Si3P2H6 in I213 was studied in QSGW with the vertex, where its fundamental gap from vertex-corrected quasiparticle self-consistent GW equals 6.46 eV and its lowest direct QP bandgap (QSGW incl. vertex correction) equals 6.53 eV.